A self-trapped hole in Zn8Se7S in F-43m was studied in DFT-r2SCAN (remark: no self-trapped carrier was found), where its trapping energy equals 0.00 eV.
Hole self-trapping in tin(II) telluride in Pnma was studied in r2SCAN+rVV10 (remark: no self-trapped carrier was found), where its trapping energy equals 0.00 eV.
A small electron polaron in CsTa₃O₆(SeO₃)₂ in P3̄m1 was studied in DFT-r2SCAN (remark: no self-trapped carrier was found), where its trapping energy equals 0.00 eV.
Within DFT-r2SCAN, electron self-trapping in AgPS in Pnma (remark: no self-trapped carrier was found) is found to have a trapping energy of 0.00 eV.
Within r2SCAN+rVV10, a self-trapped hole in zinc-blende InAs in F-43m (remark: no self-trapped carrier was found) is found to have a trapping energy of 0.00 eV.
Within DFT-r2SCAN, hole self-trapping in sodium borohydride in P4<sub>2</sub>/nmc is found to have a trapping energy of 1.46 eV, a level above valence band of 3.78 eV, a distortion energy of 2.32 eV and a hopping barrier of 0.13 eV.
Within r2SCAN+rVV10, electron self-trapping in titanium disulfide in R-3m (remark: no self-trapped carrier was found) is found to have a trapping energy of 0.00 eV.
A self-trapped electron in C16H8F4N2S2 in P21/c was studied in r2SCAN+rVV10, where its trapping energy equals 0.16 eV, its level below conduction band equals 0.50 eV and its distortion energy equals 0.34 eV.
Hole self-trapping in double perovskite barium indium niobate was studied in DFT-r2SCAN, where its trapping energy equals 0.41 eV, its level above valence band equals 1.46 eV, its distortion energy equals 1.05 eV and its hopping barrier equals 0.12 eV.
Hole self-trapping in C<sub>12</sub>H<sub>12</sub>Br<sub>2</sub>CdN<sub>2</sub>O<sub>2</sub> in P-1 was studied in r2SCAN+rVV10, where its trapping energy equals 0.23 eV, its level above valence band equals 1.34 eV and its distortion energy equals 1.11 eV.
Within DFT-r2SCAN, hole self-trapping in barium cadmium tantalate in P-3m1 is found to have a trapping energy of 0.72 eV, a level above valence band of 2.12 eV and a distortion energy of 1.40 eV.
Within DFT-r2SCAN, electron self-trapping in CuGaTeS in Cc (remark: no self-trapped carrier was found) is found to have a trapping energy of 0.00 eV.